Q: What does r2SCAN give for Ba8AgZn7C8O24F16 [P-6]?
A: The G is 34 GPa and the Young's modulus E is 87 GPa.